Calculated properties

compound; system; functional; remark; electron affinity [eV]
BiSbTe3; sheet, +3% biaxial strain in its plane; DFT (r2SCAN); doubtful; 4.84
WMoS2Te2; sheet, +2.4% biaxial strain in its plane; DFT (r2SCAN); -; 4.23
O2 Pb1 Sn1; nanosheet, +1% uniaxial strain in its plane, at right angles to a shortest lattice vector; optB88-vdW; doubtful: the result may have an error that comes from the set-up or the analysis; 2.55
Cr1 Ge1 Te3; nanosheet, +1.2% biaxial strain in its plane; DFT-PBE; -; 4.60
Mo2 O8 Zr1; nanosheet, +3.2% uniaxial strain in its plane, at right angles to a shortest lattice vector; HSEsol; -; 5.32
HfZrSe4; sheet, +1% uniaxial strain along a shortest lattice vector; rVV10; -; 5.12
CoNbS4; sheet; hybrid DFT (HSE06); -; 4.91
Br4 Cr4 O1 S3; nanosheet, +0.5% biaxial strain in its plane; DFT-PBEsol; doubtful; 5.29
BP; sheet; DFT (r2SCAN); -; 4.15
Cd1 Cl2; nanosheet; DFT-PBEsol; -; 3.91
Ge1 Se2 Sn1; nanosheet, +1.5% biaxial strain in its plane; rev-vdW-DF2; -; 4.11
SnS2; sheet, -1.6% uniaxial strain along a shortest lattice vector; DFT-PBE; -; 5.27